DFT results

According to HSE06 at r²SCAN's lattice, C_Si–S_O in α-quartz SiO₂ [P3₂21] (charge 0, C1 symmetry, local vibrational mode: the 3rd highest of 3, in a phonon gap) (remark: its lab check passed, but had no case like this; may lie within the host's longitudinal optical band) has an ω_harm of 912 cm⁻¹. According to HSE06 at r²SCAN's lattice, C_Si–Hᵢ in diamond cubic Si [Fd-3m] (charge -1, C3v symmetry, local vibrational mode: the highest of 4, mainly a stretch of C-H) (remark: rough, as the stretch pulls hard on its neighbours) has a vibrational wavenumber in the harmonic approximation using a cell with 64 sites and a single k point of 2390 cm⁻¹.